Simulation summary

According to PBE+D3(BJ), Cl incorporated on the Se sublattice (3-fold site) in antimony selenide (space group Pnma, #62) (1 in 24) has a substitution energy of -0.27 eV.
At the DFT (LDA) level, Ti incorporated on the Hf sublattice in HfIr₃ (space group Pm3̄m, #221) (1 in 8) (remark: doubtful: it includes the strain energy of another functional's geometry) shows a substitution energy of 0.49 eV.
According to DFT (LDA), Si incorporated on the Sb sublattice (next to 1 Ga and 3 In) in As₃Ga₃In₂Sb₂ (space group P1, #1) (1 in 6) (remark: doubtful: it includes the strain energy of another functional's geometry) has a substitution energy of 0.61 eV.
At the PBEsol+D3(BJ) level, Br incorporated on the S sublattice in wurtzite zinc sulfide (space group P6₃mc, #186) (1 in 18) (remark: doubtful: it includes the strain energy of another functional's geometry) shows a substitution energy of 2.39 eV.
According to PET-OMat-S (machine-learned potential), Sb incorporated on the Sn sublattice (site 2 of 3) in GeO₈Sn₃ (space group P2, #3) (1 in 6) has a substitution energy of 1.27 eV.
According to PET-MAD-S 1.6 (machine-learned potential), Ga incorporated on the Zn sublattice in Al₄NiZn (space group I422, #97) (1 in 4) has a substitution energy of 0.18 eV.
At the PET-OMAD-S (machine-learned potential) level, N substituting for C (next to 4 Nb and 2 Ta) in Ta2NbC3 (space group I4/mmm) (1 in 15) shows a substitution energy of -1.25 eV.
At the DFT-PBEsol level, Cl substituting for S (site 2 of 3) in Zr2Sn2S5Se3 (space group Cm) (1 in 10) shows a substitution energy of -1.01 eV.
At the DFT-PBE level, Mo substituting for W in WTiSi2 (space group P-6m2) (1 in 9) shows a substitution energy of -0.39 eV.
According to optB88-vdW, Ga substituting for Mo in TaMoS4 (space group P-6m2) (1 in 4) (remark: doubtful: it includes the strain energy of another functional's geometry) has a substitution energy of 4.18 eV.
At the PBE+D3(BJ) level, Sb incorporated on the W sublattice in Mo₃S₈W (space group P6̄m2, #187) (1 in 4) shows a substitution energy of 5.70 eV.
According to DFT-r2SCAN, Cl incorporated on the Se sublattice (site 2 of 2) in S₂SeZn₃ (space group Cm, #8) (1 in 6) (remark: doubtful: it includes the strain energy of another functional's geometry) has a substitution energy of 1.65 eV.